Calculated properties

## Cr<sub>4</sub>CuSe<sub>8</sub> (F-43m, cubic)
DFT-r2SCAN results
log-log slope of magnetic moment versus volume: 0.60
inverse volume compressibility: 57.2 GPa